crystal & space group & method & result \\
\hline
melilite-type Gd$_2$Be$_2$GeO$_7$ & - & r²SCAN & largest spin moment within a sphere 6.87 μB; mean spin splitting in the top 1 eV of filled states 0.009 eV; mean spin splitting in the bottom 1 eV of empty states 0.002 eV; best other order less best altermagnet 0.0 meV per magnetic atom \\
MnAmI$_6$ & C2/m & r2SCAN+U+rVV10 & largest spin moment within a sphere 5.90 μB \\
BiNiNpO$_6$ & P$\bar{3}$1c & r2SCAN+U & largest spin moment within a sphere 1.67 μB \\
Ti$_4$Pd$_5$Zn & P4/mmm & r²SCAN & largest spin moment within a sphere 0.65 μB \\